First-principles data

orthorhombic Sr$_2$MgAu$_3$Al$_4$ [C222], Pb incorporated on the Al sublattice (site 1 of 3), 1 of 12 replaced | DFT-r2SCAN | substitutional energy 0.8 eV
hexagonal TiCrC [P$\bar{6}$2m], Ge incorporated on the C sublattice (9-fold site), 1 of 9 replaced | BLYP | electronic DOS in a window of about ±0.4 eV centered on the Fermi energy 0.746 states/eV per atom | spin polarisation near the Fermi level -12.60 % | net magnetic moment of the simulation cell (spin only) 6.514 Bohr magnetons | largest single-site spin moment (m$_{max}$) 0.869 Bohr magnetons
orthorhombic Ag$_2$FeSnSe$_4$ [Pmn2$_1$] | PET-OMat-S (machine-learned potential) (remark: not the ground state) | ΔH$_f$ -0.2 eV/atom [observed: Ag2FeSnSe4 (phase not stated): formation enthalpy = -252.4 kJ/mol (298 K, second of two phase regions, EMF of galvanic cells)]
monoclinic ordered In$_{0.5}$Ga$_{0.5}$P$_{0.125}$Sb$_{0.875}$ [Pm], neutral P-on-Sb antisite defect (site 4 of 7), 32 atoms per supercell, pure elements as reference | DFT-r2SCAN | energy of formation -0.1 eV
(001) orthorhombic osmium disilicide surface [Cmce], 10.3 Å thick film | MACE-MPA-0 (machine-learned potential) | surface energy per unit area 1.5 J/m²
(10$\bar{1}$1) rhombohedral Rh$_4$Ni surface [R$\bar{3}$m], 9.2 Å thick film | DFT-PBEsol | electronic DOS in a window of about ±0.2 eV centered on the Fermi energy 1.665 states/eV per atom | spin polarisation near the Fermi level -9.19 % | largest single-site spin moment (m$_{max}$) 0.577 Bohr magnetons
Gd4Sb3 [I-43d], Sn substituting for Sb, 1 in 12 | DFT-PBEsol | electronic DOS in a window of about ±0.4 eV centered on the Fermi energy 3.097 states/eV per atom | spin polarisation near the Fermi level -75.72 % | net magnetic moment of the simulation cell (spin only) 119.6 Bohr magnetons | largest single-site spin moment (m$_{max}$) 7.241 Bohr magnetons
hexagonal Mg$_3$Y$_3$Zn$_2$Al [P$\bar{6}$2m] | DFT-PBEsol | atomic volume 22 Å³ per atom
triclinic ordered In$_{0.6}$Ga$_{0.4}$As$_{0.2}$Sb$_{0.8}$ [P1], Pb incorporated on the In sublattice (next to 1 As and 3 Sb), 1 of 9 replaced | optB88-vdW (remark: doubtful: it includes the strain energy of another functional's geometry) | substitutional energy 0.7 eV
tetragonal HfNi$_2$Si$_2$ [I4/mmm], Al incorporated on the Ni sublattice, 1 of 10 replaced | DFT-r2SCAN | electronic DOS in a window of about ±0.4 eV centered on the Fermi energy 0.413 states/eV per atom
(11$\bar{2}$0) rhombohedral Fe$_2$Co$_2$Ni surface [R3m], 3.7 Å thick film | AM05 | net magnetic moment μ 2.0 μB per atom
(010) monoclinic Rb$_4$Hg$_2$O surface [C2/m], 4.2 Å thick film | DFT-HSE06 (remark: doubtful: it includes the strain energy of another functional's geometry) | surface energy per unit area 0.1 J/m²
hexagonal NbAu$_2$ [P6/mmm], Mg incorporated on the Au sublattice, 1 of 18 replaced | HISS | electronic DOS in a window of about ±0.4 eV centered on the Fermi energy 0.267 states/eV per atom
(100) tetragonal dicobalt boride surface [I4/mcm], 9.8 Å thick film | DFT-PBEsol | electronic DOS in a window of about ±0.2 eV centered on the Fermi energy 1.195 states/eV per atom | spin polarisation near the Fermi level -55.95 % | largest single-site spin moment (m$_{max}$) 1.327 Bohr magnetons
orthorhombic ordered Ga$_{0.5}$In$_{0.5}$P$_{0.75}$As$_{0.25}$ [Cmm2] | HSEsol | computed band gap 1.5 eV
trigonal ordered HfSnS$_{1.5}$Se$_{2.5}$ [P3m1], neutral vacant Hf site (next to 6 Se), 36-atom supercell | r2SCAN+D3(BJ) | mean radial shift ⟨Δr⟩ of the defect's first neighbours (negative if inward) -0.128 Å | maximum host-atom displacement Δr$_{max}$ 0.187 Å